DFT results

MACE-MPA-0 (machine-learned potential) predicts that LaCuNiP₂ (space group I4̄m2) has a VRH shear modulus G of 49.37 GPa, a Young's modulus (Voigt–Reuss–Hill average) of 127.8 GPa, an elastic stiffness coefficient c11 of 218.0 GPa, an elastic stiffness coefficient c12 of 55.83 GPa, an elastic stiffness coefficient c13 of 85.55 GPa and an elastic stiffness coefficient c33 of 99.98 GPa.
MACE-MPA-0 (machine-learned potential) predicts that LaYO4 (space group P1) has a VRH shear modulus G of 42.17 GPa, a Young's modulus (Voigt–Reuss–Hill average) of 111.1 GPa, a maximum zone-centre vibrational frequency of the computational cell of 759.0 cm-1, a ΔH_mix relative to LaO₂ (Amm2) and YO₂ (Amm2) of 6.823 meV atom⁻¹, a polycrystalline Poisson's ratio ν (Hill average) of 0.317 and a speed of sound (longitudinal, polycrystalline) of 5.329 km s⁻¹.
SevenNet-0 (machine-learned potential) gives Au₂CuSn (space group R3m) a VRH shear modulus G of 4.65 GPa, a Young's modulus (Voigt–Reuss–Hill average) of 13.72 GPa, an elastic stiffness coefficient c11 of 108.6 GPa, an elastic stiffness coefficient c12 of 95.01 GPa, an elastic stiffness coefficient c13 of 80.08 GPa and an elastic stiffness coefficient c33 of 90.53 GPa.
PET-OMat-S (machine-learned potential) gives Pt₃Ni₂Ag (space group P4/mmm) a VRH shear modulus G of 62.96 GPa, a Young's modulus (Voigt–Reuss–Hill average) of 169.6 GPa, an elastic stiffness coefficient c11 of 302.4 GPa, an elastic stiffness coefficient c12 of 122.3 GPa, an elastic stiffness coefficient c13 of 150.3 GPa and an elastic stiffness coefficient c33 of 220.7 GPa.
PET-OMat-S (machine-learned potential) gives Y₂Sc₂InN₅ (space group Immm) a VRH shear modulus G of 110.8 GPa, a Young's modulus (Voigt–Reuss–Hill average) of 271.0 GPa, a polycrystalline Poisson's ratio ν (Hill average) of 0.223, a speed of sound (longitudinal, polycrystalline) of 7.380 km s⁻¹, a transverse wave speed cT in a polycrystalline solid of 4.406 km s⁻¹ and an elastic Debye temperature θD of 614.8 K.
PET-OMat-S (machine-learned potential) predicts that RhCo3Pt2 (space group P2/m) has a VRH shear modulus G of 101.5 GPa, a Young's modulus (Voigt–Reuss–Hill average) of 230.7 GPa, a polycrystalline Poisson's ratio ν (Hill average) of 0.136, a speed of sound (longitudinal, polycrystalline) of 4.137 km s⁻¹, a transverse wave speed cT in a polycrystalline solid of 2.685 km s⁻¹ and an elastic Debye temperature θD of 371.4 K.
PET-OMAD-S (machine-learned potential) gives Y₃AuZn₂ (space group P3̄m1) a VRH shear modulus G of 31.87 GPa, a Young's modulus (Voigt–Reuss–Hill average) of 83.11 GPa, an elastic stiffness coefficient c11 of 118.8 GPa, an elastic stiffness coefficient c12 of 50.90 GPa, an elastic stiffness coefficient c13 of 42.83 GPa and an elastic stiffness coefficient c33 of 125.6 GPa.
PET-OMAD-S (machine-learned potential) gives tantalum diarsenide (TaAs₂) (space group C2/m) a VRH shear modulus G of 84.21 GPa, a Young's modulus (Voigt–Reuss–Hill average) of 209.0 GPa, a polycrystalline Poisson's ratio ν (Hill average) of 0.241, a speed of sound (longitudinal, polycrystalline) of 4.886 km s⁻¹, a transverse wave speed cT in a polycrystalline solid of 2.854 km s⁻¹ and an elastic Debye temperature θD of 361.5 K.
PET-OMat-S (machine-learned potential) predicts that Ca3BSbO3 (space group P63/mmc) has a VRH shear modulus G of 36.06 GPa, a Young's modulus (Voigt–Reuss–Hill average) of 89.66 GPa, an elastic stiffness coefficient c11 of 134.6 GPa, an elastic stiffness coefficient c12 of 42.16 GPa, an elastic stiffness coefficient c13 of 24.46 GPa and an elastic stiffness coefficient c33 of 88.27 GPa.
SevenNet-l3i5 (machine-learned potential) predicts that Cd₅HgTe₆ (space group P31m) has a VRH shear modulus G of 11.25 GPa, a Young's modulus (Voigt–Reuss–Hill average) of 30.54 GPa, a maximum zone-centre vibrational frequency of the computational cell of 141.6 cm-1, a ΔH_mix relative to CdTe (P63mc) and HgTe (P63mc) of 2.963 meV atom⁻¹, a polycrystalline Poisson's ratio ν (Hill average) of 0.357 and a speed of sound (longitudinal, polycrystalline) of 2.960 km s⁻¹.
PET-MAD-S 1.6 (machine-learned potential) predicts that ordered Sc₀.₆Ga₀.₄N (space group C2/m) has a VRH shear modulus G of 126.4 GPa, a Young's modulus (Voigt–Reuss–Hill average) of 316.7 GPa, a polycrystalline Poisson's ratio ν (Hill average) of 0.253, a speed of sound (longitudinal, polycrystalline) of 8.419 km s⁻¹, a transverse wave speed cT in a polycrystalline solid of 4.840 km s⁻¹ and an elastic Debye temperature θD of 728.5 K.
PET-OMat-S+D3(BJ) (machine-learned potential) gives Rb₂TiCl₄Br₂ (space group I4/mmm) a VRH shear modulus G of 7.28 GPa, a Young's modulus (Voigt–Reuss–Hill average) of 18.76 GPa, an elastic stiffness coefficient c11 of 26.02 GPa, an elastic stiffness coefficient c12 of 6.86 GPa, an elastic stiffness coefficient c13 of 11.90 GPa and an elastic stiffness coefficient c33 of 20.04 GPa.